Computed values

According to r2SCAN, monoclinic Hf0.75Zr0.25O2, space group P21/c, doped with strontium (3.12% of cation sites) and containing 1.56% compensating oxygen vacancies (cell and ions relaxed to zero stress, single Hf23Zr8SrO63 SQS cell) (remark: not checked against measurements) has a shortest cell edge in the pseudocubic setting of 5.135 Å, a median of the three pseudocubic lattice parameters of 5.208 Å and a longest edge of the pseudocubic cell of 5.314 Å.
According to PBEsol, monoclinic HfO2, space group P21/c, doped with cadmium (3.12% of cation sites) and containing 1.56% compensating oxygen vacancies (cell and ions relaxed to zero stress, single Hf31CdO63 SQS cell) (remark: not checked against measurements) has a shortest cell edge in the pseudocubic setting of 5.106 Å, a median of the three pseudocubic lattice parameters of 5.178 Å and a longest edge of the pseudocubic cell of 5.282 Å.
At the r2SCAN+rVV10 level, P42/nmc-phase ZrO2 whose cation sites are 6.25% Mn and whose O sites are 3.12% vacant, the vacancies compensating the dopant (cell and ions relaxed to zero stress, single Zr30Mn2O62 SQS cell) (remark: not checked against measurements) shows a shortest cell edge in the pseudocubic setting of 5.084 Å, a median of the three pseudocubic lattice parameters of 5.086 Å and a longest edge of the pseudocubic cell of 5.170 Å.
At the r2SCAN level, monoclinic Hf0.5Zr0.5O2, space group P21/c, doped with yttrium (6.25% of cation sites) and containing 1.56% compensating oxygen vacancies (polar-phase (001) in-plane lattice, ε∥ = +1%, this phase in its lowest-energy epitaxial orientation, single quasirandom Hf15Zr15Y2O63 supercell) (remark: not checked against measurements) shows a shortest cell edge in the pseudocubic setting of 5.117 Å, a median of the three pseudocubic lattice parameters of 5.285 Å and a longest edge of the pseudocubic cell of 5.331 Å.
According to LDA, Y/Nb co-substituted Pca2₁ ZrO2 (Y on 6.25% of cation sites, Nb on 6.25% of cation sites) (polar-phase (001) in-plane lattice, ε∥ = 0%, this phase in its lowest-energy epitaxial orientation, single quasirandom Zr28Y2Nb2O64 supercell) (remark: not checked against measurements) has a shortest cell edge in the pseudocubic setting of 5.023 Å, a median of the three pseudocubic lattice parameters of 5.039 Å and a longest edge of the pseudocubic cell of 5.217 Å.
At the r2SCAN level, orthorhombic antipolar Hf0.5Zr0.5O2 (space group No. 61, Pbca) containing calcium on 3.12% of its cation sites and charge-balancing oxygen vacancies on 1.56% of its O sites (polar-phase (111) in-plane lattice, ε∥ = 0%, this phase in its lowest-energy epitaxial orientation, single quasirandom Zr16Hf15CaO63 supercell) (remark: not checked against measurements) shows a shortest cell edge in the pseudocubic setting of 5.043 Å, a median of the three pseudocubic lattice parameters of 5.102 Å and a longest edge of the pseudocubic cell of 5.264 Å.
At the LDA level, orthorhombic antipolar HfO2 (space group No. 61, Pbca) containing barium on 3.12% of its cation sites and charge-balancing oxygen vacancies on 1.56% of its O sites (polar-phase (001) in-plane lattice, ε∥ = +1%, this phase in its lowest-energy epitaxial orientation, single quasirandom Hf31BaO63 supercell) (remark: not checked against measurements) shows a shortest cell edge in the pseudocubic setting of 4.927 Å, a median of the three pseudocubic lattice parameters of 5.028 Å and a longest edge of the pseudocubic cell of 5.254 Å.
According to LDA, HfO2, o-phase, Pbca, antipolar (in-plane cell vectors of the polar phase's (011) plane scaled by -2% biaxial strain, own orientation of lowest energy) (remark: not checked against measurements) has a shortest cell edge in the pseudocubic setting of 4.957 Å, a median of the three pseudocubic lattice parameters of 4.993 Å and a longest edge of the pseudocubic cell of 5.079 Å.
According to r2SCAN+rVV10, Ga,F-codoped t-ZrO2 (P42/nmc) with 3.12% Ga on the cation sublattice and 1.56% F on the anion sublattice (cell and ions relaxed to zero stress, single Zr31GaO63F SQS cell) (remark: not checked against measurements) has a shortest cell edge in the pseudocubic setting of 5.078 Å, a median of the three pseudocubic lattice parameters of 5.079 Å and a longest edge of the pseudocubic cell of 5.208 Å.
At the PBEsol level, Y/Sc co-doped ZrO2 (3.12/3.12 cat.%, antipolar o-phase, Pbca) with 1.56% of its O sites vacant for charge balance (cell and ions relaxed to zero stress, single Zr30YScO63 SQS cell) (remark: not checked against measurements) shows a shortest cell edge in the pseudocubic setting of 5.033 Å, a median of the three pseudocubic lattice parameters of 5.091 Å and a longest edge of the pseudocubic cell of 5.249 Å.
At the r2SCAN level, P21/c ZrO2 co-doped with 3.12% Sc on the cation sublattice and 1.56% Cl on the anion sublattice (cell and ions relaxed to zero stress, single Zr31ScO63Cl SQS cell) (remark: not checked against measurements) shows a shortest cell edge in the pseudocubic setting of 5.154 Å, a median of the three pseudocubic lattice parameters of 5.257 Å and a longest edge of the pseudocubic cell of 5.300 Å.
According to LDA, ZrO2:Ba (Pca2₁, 3.12% cation-site substitution, 1.56% of O sites vacant for charge balance) (polar-phase (111) in-plane lattice, ε∥ = +2%, this phase in its lowest-energy epitaxial orientation, single quasirandom Zr31BaO63 supercell) (remark: not checked against measurements) has a shortest cell edge in the pseudocubic setting of 5.059 Å, a median of the three pseudocubic lattice parameters of 5.086 Å and a longest edge of the pseudocubic cell of 5.274 Å.
According to PBEsol, Ge-doped antipolar orthorhombic Pbca ZrO2 with 6.25% of the cation sites occupied by Ge (polar-phase (001) in-plane lattice, ε∥ = -1%, this phase in its lowest-energy epitaxial orientation, single quasirandom Zr30Ge2O64 supercell) (remark: not checked against measurements) has a shortest cell edge in the pseudocubic setting of 4.982 Å, a median of the three pseudocubic lattice parameters of 5.067 Å and a longest edge of the pseudocubic cell of 5.226 Å.
At the LDA level, monoclinic HfO2, space group P21/c, doped with calcium (6.25% of cation sites) and containing 3.12% compensating oxygen vacancies (polar-phase (001) in-plane lattice, ε∥ = 0%, this phase in its lowest-energy epitaxial orientation, single quasirandom Hf30Ca2O62 supercell) (remark: not checked against measurements) shows a shortest cell edge in the pseudocubic setting of 4.981 Å, a median of the three pseudocubic lattice parameters of 5.190 Å and a longest edge of the pseudocubic cell of 5.239 Å.
At the LDA level, antipolar orthorhombic (Pbca) HfO2 with Al on 3.12% of the cation sites and F on 1.56% of the anion sites (stress-free, one quasi-random Hf31AlO63F cell) (remark: not checked against measurements) shows a shortest cell edge in the pseudocubic setting of 4.940 Å, a median of the three pseudocubic lattice parameters of 4.995 Å and a longest edge of the pseudocubic cell of 5.169 Å.
At the LDA level, tetragonal (P42/nmc) Hf0.5Zr0.5O2 with Ti on 6.25% of the cation sites (clamped to the polar phase's (111) plane at +3% biaxial strain, in its own lowest orientation, one quasi-random Hf15Zr15Ti2O64 cell) (remark: not checked against measurements; the tetragonal cell is distorted, and is tetragonal only on average) shows a shortest cell edge in the pseudocubic setting of 5.040 Å, a median of the three pseudocubic lattice parameters of 5.060 Å and a longest edge of the pseudocubic cell of 5.187 Å.
According to PBEsol, Hf0.5Zr0.5O2:Ge (6.25 cat%) in the monoclinic P21/c phase (polar-phase (001) in-plane lattice, ε∥ = -1%, this phase in its lowest-energy epitaxial orientation, single quasirandom Hf15Zr15Ge2O64 supercell) (remark: not checked against measurements) has a shortest cell edge in the pseudocubic setting of 4.964 Å, a median of the three pseudocubic lattice parameters of 5.214 Å and a longest edge of the pseudocubic cell of 5.302 Å.
According to r2SCAN+rVV10, polar orthorhombic (Pca21) ZrO2 with Mg on 3.12% of the cation sites and compensating vacancies on 1.56% of the O sites (clamped to the polar phase's (111) plane at -2% biaxial strain, in its own lowest orientation, one quasi-random Zr31MgO63 cell) (remark: not checked against measurements) has a shortest cell edge in the pseudocubic setting of 5.032 Å, a median of the three pseudocubic lattice parameters of 5.060 Å and a longest edge of the pseudocubic cell of 5.217 Å.
According to LDA, Ti-doped antipolar orthorhombic Pbca ZrO2 with 18.8% of the cation sites occupied by Ti (cell and ions relaxed to zero stress, single Zr26Ti6O64 SQS cell) (remark: not checked against measurements) has a shortest cell edge in the pseudocubic setting of 4.922 Å, a median of the three pseudocubic lattice parameters of 4.979 Å and a longest edge of the pseudocubic cell of 5.155 Å.
At the PBEsol level, Pbcn-phase Hf0.5Zr0.5O2 with Ce substituting 6.25% of the cations (cell and ions relaxed to zero stress, single Hf15Zr15Ce2O64 SQS cell) shows a shortest cell edge in the pseudocubic setting of 4.987 Å, a median of the three pseudocubic lattice parameters of 5.209 Å and a longest edge of the pseudocubic cell of 5.681 Å.
At the r2SCAN level, polar orthorhombic (Pca21) Hf0.5Zr0.5O2 (clamped to the polar phase's (111) plane at +2% biaxial strain, in its own lowest orientation, one quasi-random Hf16Zr16O64 cell) (remark: not checked against measurements) shows a shortest cell edge in the pseudocubic setting of 5.093 Å, a median of the three pseudocubic lattice parameters of 5.110 Å and a longest edge of the pseudocubic cell of 5.317 Å.
At the r2SCAN level, non-polar orthorhombic (Pbcn) HfO2 with Ce on 6.25% of the cation sites (clamped to the polar phase's (001) plane at -3% biaxial strain, in its own lowest orientation, one quasi-random Hf30Ce2O64 cell) (remark: not checked against measurements) shows a shortest cell edge in the pseudocubic setting of 4.906 Å, a median of the three pseudocubic lattice parameters of 5.110 Å and a longest edge of the pseudocubic cell of 5.818 Å.
At the r2SCAN level, ZrO2:Al (Pca2₁, 6.25% cation-site substitution, 1.56% of O sites vacant for charge balance) (polar-phase (111) in-plane lattice, ε∥ = -1%, this phase in its lowest-energy epitaxial orientation, single quasirandom Zr30Al2O63 supercell) (remark: not checked against measurements; the best-oriented polar phase is strongly distorted) shows a shortest cell edge in the pseudocubic setting of 5.045 Å, a median of the three pseudocubic lattice parameters of 5.063 Å and a longest edge of the pseudocubic cell of 5.265 Å.
According to PBEsol, Gd/Sc co-doped HfO2 (6.25/6.25 cat.%, antipolar o-phase, Pbca) with 3.12% of its O sites vacant for charge balance (cell and ions relaxed to zero stress, single Hf28Gd2Sc2O62 SQS cell) (remark: not checked against measurements) has a shortest cell edge in the pseudocubic setting of 5.026 Å, a median of the three pseudocubic lattice parameters of 5.095 Å and a longest edge of the pseudocubic cell of 5.221 Å.
According to PBEsol, P42/nmc-phase Hf0.5Zr0.5O2 whose cation sites are 3.12% Mg and whose O sites are 1.56% vacant, the vacancies compensating the dopant (polar-phase (111) in-plane lattice, ε∥ = +3%, this phase in its lowest-energy epitaxial orientation, single quasirandom Zr16Hf15MgO63 supercell) (remark: not checked against measurements; the tetragonal cell is distorted, and is tetragonal only on average) has a shortest cell edge in the pseudocubic setting of 5.096 Å, a median of the three pseudocubic lattice parameters of 5.113 Å and a longest edge of the pseudocubic cell of 5.225 Å.
According to LDA, orthorhombic antipolar HfO2 (space group No. 61, Pbca) containing aluminum on 6.25% of its cation sites and charge-balancing oxygen vacancies on 1.56% of its O sites (cell and ions relaxed to zero stress, single Hf30Al2O63 SQS cell) (remark: not checked against measurements) has a shortest cell edge in the pseudocubic setting of 4.939 Å, a median of the three pseudocubic lattice parameters of 4.978 Å and a longest edge of the pseudocubic cell of 5.146 Å.
At the r2SCAN+rVV10 level, tetragonal (P42/nmc) Hf0.5Zr0.5O2 with Er on 6.25% of the cation sites and compensating vacancies on 1.56% of the O sites (clamped to the polar phase's (111) plane at 0% biaxial strain, in its own lowest orientation, one quasi-random Hf15Zr15Er2O63 cell) (remark: not checked against measurements) shows a shortest cell edge in the pseudocubic setting of 5.075 Å, a median of the three pseudocubic lattice parameters of 5.088 Å and a longest edge of the pseudocubic cell of 5.182 Å.
According to HSE06, monoclinic Hf0.25Zr0.75O2, space group P21/c, doped with scandium (6.25% of cation sites) and containing 1.56% compensating oxygen vacancies (cell and ions relaxed to zero stress, single Zr23Hf7Sc2O63 SQS cell) (remark: not checked against measurements) has a shortest cell edge in the pseudocubic setting of 5.148 Å, a median of the three pseudocubic lattice parameters of 5.186 Å and a longest edge of the pseudocubic cell of 5.312 Å.
According to PBEsol, Hf0.5Zr0.5O2:Sn (6.25 cat%) in the monoclinic P21/c phase (cell and ions relaxed to zero stress, single Hf15Zr15Sn2O64 SQS cell) (remark: not checked against measurements) has a shortest cell edge in the pseudocubic setting of 5.113 Å, a median of the three pseudocubic lattice parameters of 5.188 Å and a longest edge of the pseudocubic cell of 5.291 Å.
According to r2SCAN, monoclinic Hf0.5Zr0.5O2, space group P21/c, doped with calcium (9.38% of cation sites) and containing 4.69% compensating oxygen vacancies (cell and ions relaxed to zero stress, single Zr15Hf14Ca3O61 SQS cell) (remark: not checked against measurements) has a shortest cell edge in the pseudocubic setting of 5.174 Å, a median of the three pseudocubic lattice parameters of 5.195 Å and a longest edge of the pseudocubic cell of 5.331 Å.
At the r2SCAN level, charge-compensated B-doped HfO2, space group Pbcn (No. 60), 6.25% cation-site doping, 1.56% of O sites vacant (cell and ions relaxed to zero stress, single Hf30B2O63 SQS cell) (remark: not checked against measurements) shows a shortest cell edge in the pseudocubic setting of 4.889 Å, a median of the three pseudocubic lattice parameters of 5.198 Å and a longest edge of the pseudocubic cell of 5.744 Å.
At the PBEsol level, t-ZrO2 (P42/nmc) (in-plane cell vectors of the polar phase's (111) plane scaled by -3% biaxial strain, own orientation of lowest energy) (remark: not checked against measurements; the tetragonal cell is distorted, and is tetragonal only on average) shows a shortest cell edge in the pseudocubic setting of 5.131 Å, a median of the three pseudocubic lattice parameters of 5.152 Å and a longest edge of the pseudocubic cell of 5.361 Å.